{"compound": "substrate-free HfO2 film 6 cation layers thick, cut parallel to the (001) plane of the monoclinic P21/c crystal", "system": "2x1 cell, bare film, Zr-doped at 1 Hf sites, cell area 53 Å², dopants at the surface cation sites", "method": "one-shot HSE06 on r2SCAN+rVV10 orbitals and geometries", "remark": "the same calculation in r2SCAN+rVV10 missed its lab check", "segregation energy from the film's middle (negative if favorable) [eV per Zr]": -0.133}